DFT results

Co4Pd [I4/m, no. 87], double counting: fixed, bands: pbesol, kelvin: 600
functional: PBEsol+DMFT at 600 K with a fixed double counting, paramagnetic
DMFT bandgap Eg in the PM phase: 0.0 eV
DMFT mass enhancement 1/Z: 2.54
DMFT Sommerfeld coefficient per mole of formula units: 85.4 mJ/(mol K²)
maximum single-axis long-lived local moment of the paramagnetic phase from DMFT: 0.99 Bohr magnetons
largest equal-time local moment ⟨m_z²⟩^(1/2) from dynamical mean-field theory (DMFT): 1.69 Bohr magnetons

TcMn2B [I-4], double counting: fixed, bands: pbesol, kelvin: 600
functional: PBEsol+DMFT at 600 K with a fixed double counting, paramagnetic
DMFT bandgap Eg in the PM phase: 0.0 eV
DMFT mass enhancement 1/Z: 2.21
DMFT Sommerfeld coefficient per mole of formula units: 23.1 mJ/(mol K²)
maximum single-axis long-lived local moment of the paramagnetic phase from DMFT: 1.21 Bohr magnetons
largest equal-time local moment ⟨m_z²⟩^(1/2) from dynamical mean-field theory (DMFT): 2.38 Bohr magnetons

Zr2Co2In [P4/mbm, no. 127], double counting: fixed, bands: r2scan, kelvin: 600
functional: r²SCAN+DMFT at 600 K with a fixed double counting, paramagnetic
DMFT bandgap Eg in the PM phase: 0.0 eV
DMFT mass enhancement 1/Z: 1.34
DMFT Sommerfeld coefficient per mole of formula units: 16.0 mJ/(mol K²)
maximum single-axis long-lived local moment of the paramagnetic phase from DMFT: 0.30 Bohr magnetons
largest equal-time local moment ⟨m_z²⟩^(1/2) from dynamical mean-field theory (DMFT): 1.43 Bohr magnetons

KNaTi2Te4 [P-3m1, no. 164], double counting: fixed, bands: r2scan, kelvin: 600
functional: r²SCAN+DMFT at 600 K with a fixed double counting, paramagnetic
DMFT bandgap Eg in the PM phase: 0.0 eV
maximum single-axis long-lived local moment of the paramagnetic phase from DMFT: 0.79 Bohr magnetons
largest equal-time local moment ⟨m_z²⟩^(1/2) from dynamical mean-field theory (DMFT): 1.61 Bohr magnetons